Q: What does r2SCAN+rVV10 give for wurtzite AlN with Ca on 8.33% of the cation sites and Ti on 8.33% of the cation sites ((0001) film at -3% biaxial strain, one quasi-random Al40Ca4Ti4N48 cell) (remark: not checked against measurements)?
A: The static permittivity perpendicular to c (at fixed strain) is 8.65 and the static permittivity along c (at fixed strain) is 10.78.

Q: What does HSE06 give for hexagonal wurtzite Al0.67Sc0.33N having Ca on 6.25% of its cation sites and compensating vacancies on 2.08% of its N sites (no applied stress, one SQS realization with cell contents Al29Sc16Ca3N47)?
A: The static permittivity perpendicular to c (at fixed strain) is 9.84 and the static permittivity along c (at fixed strain) is 13.87.